Within LDA on r2SCAN+rVV10 geometries, a free-standing (001) slab of polar orthorhombic (Pca21) HfO$_2$ with 6 cation layers (polar axis ∥ c, per 1×2 cell of 52 Å²: 2 OH⁻ on the positive face, 2 H⁺ on the negative face, 2 Sm-for-Hf substitutions, 1 O vacancy, with Sm in the surface cation layer at the positive end of the polarization) (remark: not checked against measurements; includes a lasting rearrangement of the host) is found to have a solution energy (taking up bixbyite Sm2O3 and giving off monoclinic HfO2) of -0.535 eV per Sm.